According to LDA, alpha-Ga<sub>2</sub>O<sub>3</sub> (R-3c, no. 167) (remark: doubtful: it includes the strain energy of another functional's geometry) has an energy per atom referenced to the C2/m structure of 0.76 meV/atom.